Simulation summary

- pristine β-Si3N4(10-10), surface Si atom (bonded to 3 N, and to Cl of the adsorbate; 0.4 Å above the adsorbate-free surface's top heavy atom) beside reacted SiH2Cl2 (split into ClH2Si (on N) and Cl (on Si)), coverage 0.76 × 10¹⁴ cm⁻²: r2SCAN+rVV10 (remark: other products may be lower) minimum Si–N bond length 1.69 Å, maximum bond distance r_max(Si–N) 1.76 Å, silicon–chlorine bond distance to the adsorbate 2.04 Å